[HSE06@PBE] GeSiO4 (Cmmm), neutral Ge-on-Si antisite, 48-atom cell: calculated widest band gap in the vicinity of the Fermi level = 4.977 eV, calculated occupied-unoccupied gap = 4.977 eV
[PBE] molybdenite (MoS2) (No. 194), W on the Mo site, doped at 1 in 8, biaxially strained by +0.75% in the (0001) plane (remark: doubtful: it includes the strain energy of another functional's geometry): ΔE_sub = 0.12 eV
[PBE] chalcopyrite CuGaSe2(110), 10.1 Å thick film: electron affinity χ = 4.26 eV; vs observed: CuGaSe2 (I-42d): electron affinity 4 eV
[PBE+D3(BJ)] ordered Sn0.5Ge0.5SSe (No. 6), 2D slab, thickness 1 layer: heat of formation = -0.24 eV/atom
[PBE] TiGeO4 (Cmmm): calculated bandgap energy = 1.23 eV
[MACE-MPA-0 (machine-learned potential)] GaAlSbBi (R3m): heat of formation = -0.06 eV/atom
[MACE-MPA-0 (machine-learned potential)] O9Sr3Ti2Zr (No. 164), neutral Sr vacancy (site 2 of 2), 30 atoms per supercell, pure elements as reference: ΔE_f = 7.94 eV
[PBEsol] AsGePZn (No. 160), neutral Zn vacancy, 28 atoms per supercell, pure elements as reference: ΔE_f = 2.46 eV
[PBEsol] FLaTe(100) (No. 129), 6.4 Å thick film: surface energy per unit area = 0.75 J/m2
[PBE+D3(BJ)] Mo2SnTe8W (No. 6), 2D slab, thickness 1 layer (remark: doubtful): E_vac − E_F = 4.54 eV
[PBE] ordered BaZr0.5Ti0.5O3 (No. 99) (remark: doubtful): hole effective mass m_h* harmonically averaged over directions = 1.347 m₀
[PBE+rVV10L] BiC2V (No. 156): electronic density of states near the Fermi level (within about 0.4 eV) = 0.479 states/eV per atom
[HSE06@PBE] Sb4Se3Te3 (Cm), sheet, 2 layers (remark: doubtful): electron affinity χ = 4.66 eV
[r2SCAN] GaPt(001) (No. 198), 7.5 Å thick film (remark: doubtful: it includes the strain energy of another functional's geometry): surface energy per unit area = 1.12 J/m2
[PBE+D3(BJ)] ZrSeTe (P3m1), sheet, 4 layers: electronic density of states near the Fermi level (within about 0.2 eV) = 0.255 states/eV per atom
[r2SCAN+rVV10] InN2Y (No. 141): calculated direct band gap = 1.675 eV
[PBE] α-quartz BeF2 (P3121), (0001) surface, 5.3 Å film: surface energy per unit area = 0.77 J/m2
[PBEsol] GeNb2S (No. 44): heat of formation = -0.79 eV/atom
[PBEsol] CoFe(010) (No. 11), 8.0 Å thick film: electronic density of states near the Fermi level (within about 0.2 eV) = 0.961 states/eV per atom, spin polarization near the Fermi level = -69.78 %, maximum site-projected spin moment = 2.867 Bohr magnetons
[HSE06] SnPtS4 (P2/m), sheet, 1 layer: valence band maximum below the vacuum level = 6.76 eV
[PBE] CoNi3Si8 (P4/mmm), Al substituting for Ni (site 1 of 2), 1 in 12: electronic density of states near the Fermi level (within about 0.4 eV) = 0.248 states/eV per atom
[PBEsol] orthorhombic BCr(001), 10.1 Å thick film (remark: doubtful): nearest-neighbor distance averaged over all atoms = 1.935 Å, film thickness (nucleus to nucleus) = 8.687 Å, shortest interatomic distance = 1.739 Å
[PBE] C6Si5Sn (No. 157): hole effective mass m_h* harmonically averaged over directions = 0.648 m₀, G_VRH = 159.7 GPa, aggregate Young's modulus Y (VRH) = 377.0 GPa, elastic stiffness constant C11 = 434.6 GPa, elastic stiffness constant C12 = 99.25 GPa
[PET-MAD-S 1.6 (machine-learned potential)] AsCuNa (No. 194), neutral As vacancy, 24 atoms per supercell, pure elements as reference: ΔE_f = 1.94 eV